BaCuZn₂ in R3̄m, no. 166 was studied in HSE, where its calculated bandgap energy equals 0.00 eV.
Zn₂Cd₃HgS₄Se₂ in P1, no. 1 was studied in sX-LDA, where its calculated bandgap energy equals 1.45 eV.
Hf₂Ta₄Si₃Ge in Amm2, no. 38 was studied in AM05, where its calculated bandgap energy equals 0.00 eV.
Within HSE, CrIr₂Pd(112̄0) surface in R3̄m, no. 166 (5.4 Å thick film) is found to have a calculated bandgap energy of 0.00 eV.